Simulation summary

According to r2SCAN molecular dynamics, the recoil ejection of Hf from the surface of (001) surface of monoclinic HfO2, bare and reconstructed (50° off-normal (outward) kick at a random open azimuth on the Hf atom 0.92 Å under the highest atom, 5-fold Hf-O bonded to the surface, 1.06 nm² surface cell at 0 K) (remark: not checked against measurements) has an estimated outward translational kinetic energy of emitted HfO2 far from the surface, given a recoil of 43.3 eV of 0.60 eV, an estimated outward translational kinetic energy of emitted HfO2 far from the surface, given a recoil of 45.68 eV of 0.22 eV and an estimated outward translational kinetic energy of emitted HfO2 far from the surface, given a recoil of 51.12 eV of 4.60 eV.